Q: What does r2SCAN give for SrRhSn4 (Cmcm)?
A: The plasma frequency is 4.47 eV, the RMS Fermi velocity is 7.03 ×10⁵ m/s, the ρλ is 18.4 ×10⁻¹⁶ Ω m², the lowest Drude plasma frequency is 3.79 eV, the plasma frequency along the direction where it is highest is 4.82 eV and the best-axis ρλ is 15.6 ×10⁻¹⁶ Ω m².

Task: estimate the r2SCAN result for La4Cu3In (Pmm2).
Answer: plasma frequency 2.82 eV, RMS Fermi velocity 3.18 ×10⁵ m/s, ρλ 21.0 ×10⁻¹⁶ Ω m², lowest Drude plasma frequency 2.18 eV, plasma frequency along the direction where it is highest 3.26 eV and best-axis ρλ 16.1 ×10⁻¹⁶ Ω m²